Simulation summary

crystal & symmetry & functional & result \\
\hline
ScZrN$_{2}$ & R$\bar{3}$m, #166 & the RPA on formation and cohesion (on PBE's orbitals) & formation energy from exact exchange plus RPA correlation (EXX+RPA) -1.96 eV atom⁻¹; cohesive energy E$_{coh}$ from ACFDT-RPA 6.75 eV atom⁻¹ \\
AgHgF$_{3}$ & R3c, #161 & HSE06 under pressure (with r2SCAN's cells and pressures) & change in the lowest direct HSE06 energy gap per unit volumetric strain 1.19 eV \\
Ca$_{5}$Sb$_{3}$ & P6$_{3}$/mcm, #193 & PBE & formation energy -1.00 eV atom⁻¹ \\
BaPb$_{2}$Cl$_{6}$ & P$\bar{3}$m1, #164 & HSE06 & calculated smallest direct gap 5.08 eV \\